{"compound": "cubic boron arsenide", "system": "Sn hopping between interstitial positions, path: the lowest for long-range travel, charge 0", "method": "hybrid DFT (HSE06)", "remark": "not checked against measurements", "lowest eigenvalue of the saddle-point elastic dipole tensor relative to the orientation-averaged ground state (positive for lattice expansion) [eV]": -10.9, "intermediate principal value of the saddle-point elastic dipole tensor relative to the orientation-averaged ground state (positive = expansive) [eV]": -5.7, "largest principal value of the saddle-point elastic dipole tensor relative to the orientationally averaged ground-state dipole tensor (positive for lattice expansion) [eV]": -1.0}
{"compound": "cubic gallium phosphide", "system": "Ca hopping between interstitial positions, path: the lowest for long-range travel, charge +2", "method": "hybrid DFT (HSE06)", "remark": "not checked against measurements", "lowest eigenvalue of the saddle-point elastic dipole tensor relative to the orientation-averaged ground state (positive for lattice expansion) [eV]": -7.1, "intermediate principal value of the saddle-point elastic dipole tensor relative to the orientation-averaged ground state (positive = expansive) [eV]": 8.8, "largest principal value of the saddle-point elastic dipole tensor relative to the orientationally averaged ground-state dipole tensor (positive for lattice expansion) [eV]": 8.8}